First-principles data

compound  space group  case  lab value  method  remark  result
NaLi3Be2S4  Cm, no. 8  at 2 GPa  -  r²SCAN  -  minimum optical phonon frequency ω_min at the Γ point (imaginary modes negative) 105.2 cm⁻¹
Ba3Lu4O9  R-3, no. 148  -  -  r²SCAN  -  minimum optical phonon frequency ω_min at the Γ point (imaginary modes negative) -98.21 cm⁻¹; mean electronic dielectric constant ε∞ 4.020; long-wavelength index of refraction (isotropic average) 2.005; linear birefringence (e-ray index minus o-ray index) 0.042
CuNiGe4  R-3m, no. 166  -  -  SevenNet-l3i5 (machine-learned potential)  -  bulk modulus K 87 GPa
BaNa2HfSe3S  Cm  -  -  MACE-MPA-0 (machine-learned potential)  -  bulk modulus K 23 GPa
Ga3Al4P7  I-4m2, no. 119  on the lattice of Ga3Al4As7  -  LC-ωPBE  -  calculated energy gap 6.67 eV
NiAsSe  Pmn2_1, no. 31  -  NiAsSe (jolliffeite, Pa-3): density 7.1 g/cm³ (calculated from X-ray cell)  r²SCAN  -  crystal density 6.874 g/cc; mean nearest-neighbour (NN) spacing 2.384 angstrom; lattice constant a 3.655 angstrom; unit-cell edge length b 4.839 angstrom; lattice parameter c 5.808 angstrom; mean distance d_avg of the 4 nearest atoms from the As site 2.412 angstrom
Ga4AlPAs4  R3m, no. 160  -  -  TM  -  electron band mass 0.08 m_e
TiMo5IrAg  Pmm2, no. 25  -  -  PET-MAD-S 1.6 (machine-learned potential)  -  G_VRH 77.36 GPa; Young's modulus (Voigt–Reuss–Hill average) 204.4 GPa; Poisson's ratio (Voigt–Reuss–Hill average) 0.321; polycrystalline P-wave velocity 5.159 km/s; isotropic aggregate VS 2.648 km/s; θD from elastic constants 353.6 K
V3C2N  Immm, no. 71  +1.5% biaxial strain in the (001) plane, other dimensions held  -  r²SCAN  -  mean nearest-neighbour (NN) spacing 2.057 angstrom; distance from carbon to the closest atom in its first coordination shell 2.043 angstrom; longest C–X distance (X = first-shell neighbor) 2.092 angstrom
Mg2Zn3CdSe4Te2  P1, no. 1  -  -  HSE  -  calculated direct gap Eg,dir 2.315 eV
Sc2PdRh  P4/mmm, no. 123  -  -  rMS-RPBEl  -  V/N 17.5 Å³ per atom
TiAl3N4  Pm-3m, no. 221  -  -  GGA-PBEsol  -  V/N 8.7 Å³ per atom
ZrSSe  P3m1  -  -  MS-PBEl  doubtful: it includes the strain energy of another functional's geometry  enthalpy of formation -1.47 eV/atom
CuTlTe2  I-42d  -  -  PET-MAD-S 1.6 (machine-learned potential)  -  minimum optical phonon frequency ω_min at the Γ point (imaginary modes negative) 44.91 cm⁻¹
Cu3Au-type MnPt3  -  -1.6% biaxial strain in the (110) plane  unstrained MnPt3 (Cu3Au type, Pm-3m): saturation moment per atom 1.03 μB (77 K)  GGA-PBEsol  -  net magnetic moment μ 1.04 μB/atom
dicobalt nitride (Co2N)  Pnnm, no. 58  +1.8% shear strain between [010] and [100]  -  GGA-PBEsol  -  calculated energy gap 0.00 eV
Cd3HgSeS2Te  Cm, no. 8  -  -  GGA-PBEsol  -  bulk modulus K 51 GPa
Si2SO3  C2  -  -  r²SCAN  -  average distance from S to its 2 nearest neighbors 2.113 angstrom; average distance from O to its 2 nearest neighbors 1.620 angstrom
Ba4Li3AgAs4  Imm2, no. 44  on the lattice of Ba4Li3AgP4  -  HSE  -  calculated direct gap Eg,dir 1.365 eV
Li2AgBiBr6  R3, no. 146  +2% biaxial strain in the (0001) plane  -  r²SCAN  -  minimum optical phonon frequency ω_min at the Γ point (imaginary modes negative) 37.35 cm⁻¹; mean electronic dielectric constant ε∞ 4.340; long-wavelength index of refraction (isotropic average) 2.083; linear birefringence (e-ray index minus o-ray index) -0.014
HfVSe2Te2  P-6m2, no. 187  -  -  HSE  -  DOS near EF (about ±0.2 eV) 0.285 states/eV per atom; near-EF spin polarization 37.62 %; largest on-site spin moment 1.685 μ_B
Rb2HgSe2  I4/mmm  -  -  r²SCAN  -  calculated energy gap 1.99 eV
TaRuRhNi  Pmmm, no. 47  -  -  GGA-PBEsol  -  bulk modulus K 280 GPa
RbAlSe2  I4/mcm  -  -  r²SCAN  without LO-TO splitting  ω_max(Γ) 406 cm⁻¹